DFT results

r2SCAN+rVV10 gives the reaction C=C + HF → C(F)-CH of one molecule with one C=C bond in hydrogen-containing amorphous carbon (36 at.% H, cell formula C96H54) (at one 1.32 Å bond picked as typical, with the attacked C bonded to 3 C, and the double bond's other C to 3 C at angles of 116° and 126° to the bond, in the product) (remark: the glass is a bond-switching model) a net Bader charge of the carbon atom under attack of 0.47 e, a Bader charge of the double bond's other C of 0.03 e, an AIM charge on the fluorine atom from the reactant molecule of -0.66 e and a Bader charge on the transferred H atom of 0.04 e.